Simulation summary

With DFT-HSE06, we obtain for an In-site vacancy near the interface of HfO2 atop In-terminated InAs(001) (6.7 Å into the InAs from interface 2, the lower cation-terminated (001) face of InAs against HfO2, at a site bonded to 4 As) (remark: one site in one model; shallow levels aren't counted; the defect moves or rebonds away from this site) a thermodynamically stable charge state for EF at the InAs valence band maximum of 3 e and a favored charge state under n-type-limit conditions, EF = EC of InAs of 1 e.